Within r²SCAN+U, MoP3O9 in Cc is found to have a K/G of 1.50, a speed of longitudinal sound waves of 5.58 km/s, a shear wave velocity of 3.31 km/s, a Debye-averaged speed of sound of 3.67 km/s, a Debye temperature T$_{D}$ of 461 K and a minimum lattice thermal conductivity κ$_{min}$ of 1.2 W/m-K.

Within r²SCAN, Ca$_{2}$RhIrGe$_{2}$ in Ibam is found to have a Ca 3d projected DOS at the Fermi level (states/eV per Ca atom) of 0.49, a Rh 4d projected DOS at the Fermi level (states/eV per Rh atom) of 0.31, an Ir 5d projected DOS at the Fermi level (states/eV per Ir atom) of 0.36, a Ge 4s projected DOS at the Fermi level (states/eV per Ge atom) of 0.039 and a Ge 4p projected DOS at the Fermi level (states/eV per Ge atom) of 0.34.